[DFT-PBE] TaNi2 [I4/mmm], (110) surface, 6.7 Å film: computed band gap E_g = 0.00 eV
[RPBE] Mo1 Se1 Te1 [P3̄m1], sheet, 2 ML: computed band gap E_g = 0.58 eV
[DFT-PBEsol] In2CTe [R3m], (11-20) surface, 3.9 Å film: EA = 3.92 eV
[PET-OMAD-S (machine-learned potential)] C3 Nb1 Ta2 [Immm]: modulus of rigidity (Hill average) = 148.8 GPa, E_Hill = 382.6 GPa, Hill-averaged Poisson ratio = 0.285, longitudinal sound velocity v_l (polycrystalline) = 6.328 km/s, v_t (polycrystal) = 3.467 km/s, Θ_D (elastic) = 517.9 K